Simulation summary

HSE06 run on HfZrO4 (Pc), substitutional La impurity at the Hf site adjacent to a vacant O site (La_Hf–Va_O), polar orthorhombic phase, Hf and Zr in alternate (001) planes, charge +2, spin 1/2, on the O site with 2 Hf and 1 Zr at a mean 2.11 Å, about C1 symmetry, nucleus: Zr with 7 O at 2.05 to 2.23 Å, 3.16 Å from the atom with the most spin (remark: the defect's images may have set the spin's place) finished: quadrupole interaction constant eQV_zz/h for zirconium-91 = 16.3 MHz, asymmetry of the EFG tensor = 0.63, N↑ − N↓ in the atom's Voronoi cell = -0.006 electrons, atomic s spin population ρs (PAW sphere) = -0.001 electrons, d contribution to the site's PAW-sphere spin magnetisation = -0.004 electrons